{"compound": "acetone adsorbed on bare W(110)", "system": "coverage 0.88 × 10¹⁴ cm⁻², molecular state", "method": "rev-vdW-DF2", "shortest adsorbate–surface C–W distance [Å]": 2.19}